compound & space group & case & method & remark & IP [eV] \\
\hline
Ba$_{2}$Pt$_{3}$ (110) & Cmce & 4.9 Å thick & AM05 & - & 2.43 \\
Al3BP3As & Pmm2 & (010) surface, 9.3 Å film & N12-SX & - & 5.28 \\
SnZnSSe & - & sheet & HISS & doubtful & 6.46 \\
LiCl2 & P-1 & (100) surface, 10.5 Å film & BLYP+D3 & - & 6.77 \\
GeSi (0001) & P$\bar{6}$m2 & 6.4 Å thick hydrogen-passivated film & LDA & - & 4.69 \\
CdGeBr4 & C2/m & sheet, 1 layer & HSE12s & - & 7.09 \\
GeInO$_{3}$ (10$\bar{1}$0) & P$\bar{3}$1m & 9.2 Å thick & HSE06 & - & 6.26 \\
CaRb$_{2}$Se$_{4}$Sn$_{2}$ (100) & C2/m & 7.7 Å thick & HSE12s & - & 4.91 \\
As$_{2}$AuLaZn (11$\bar{2}$0) & P3m1 & 4.3 Å thick & r2SCAN & - & 4.18 \\
alpha-O$_{4}$TeV (001) & - & 12.1 Å thick & r2SCAN+rVV10 & - & 5.26 \\
Ca$_{2}$SnTe$_{3}$ (10$\bar{1}$0) & P$\bar{3}$m1 & 11.6 Å thick & PBEsol & - & 3.64 \\
Cd$_{2}$SeTe$_{2}$Zn (010) & Cm & 4.4 Å thick & HSE06 & - & 6.04 \\
B-ditantalum pentoxide (001) & - & 13.4 Å thick & PBEsol & - & 8.45 \\
Br$_{3}$CsPd (010) & C2/m & 21.4 Å thick & r2SCAN & - & 6.40 \\
nickel(III) fluoride (11$\bar{2}$0) & R$\bar{3}$ & 4.8 Å thick & PBEsol & - & 8.36 \\
CuNaTe$_{3}$Zr (001) & Pnma & 5.4 Å thick & HISS & - & 5.41 \\
BiInO$_{4}$ (010) & Cmmm & 10.6 Å thick & PBEsol & - & 7.35 \\
CsLi$_{2}$Sb (100) & Pmmn & 19.1 Å thick & PBEsol & - & 3.46 \\
La2O3 & R-3c & (0001) surface, 7.7 Å film & r2SCAN & - & 3.47 \\
CsRbTlBi & - & (010) film, about 9 Å thick (on the ordered crystal's own axes), with Na for the outermost Rb & TM & - & 2.14 \\
Ag$_{2}$HgS$_{3}$SiTe (010) & Cm & 11.9 Å thick & r2SCAN & - & 5.88 \\
CrPS$_{3}$Te & C2/m & 2D form, 2L & r2SCAN & - & 6.08 \\
Cl$_{6}$KMgSb (11$\bar{2}$0) & P312 & 10.0 Å thick & r2SCAN & - & 7.21 \\
yttrium orthoscandate (10$\bar{1}$1) & R$\bar{3}$ & 18.2 Å thick & HSE06 & - & 5.54 \\
AsHgP (11$\bar{2}$0) & R3m & 8.7 Å thick & optB88-vdW & - & 4.81 \\
BaHfSe$_{3}$ (110) & Cmcm & 10.0 Å thick & HISS+SOC & - & 5.95 \\
BaMgAsH & P4/nmm & (100) surface, 11.0 Å film & HSE06 & - & 4.14 \\
InSSbSn (11$\bar{2}$0) & R3m & 9.5 Å thick & HISS+SOC & - & 5.10 \\
BeHgS$_{2}$ (010) & Pmn2$_{1}$ & 7.6 Å thick & LDA & - & 5.73 \\
CaCu$_{2}$S$_{2}$ (11$\bar{2}$0) & P$\bar{3}$m1 & 15.4 Å thick & EV93 & - & 3.54 \\
Al$_{3}$InP$_{4}$ (010) & Cm & 3.9 Å thick & LDA & - & 6.03 \\
Br$_{2}$Sr$_{2}$Te (11$\bar{2}$0) & P$\bar{3}$m1 & 7.1 Å thick & HSE12 & - & 5.19 \\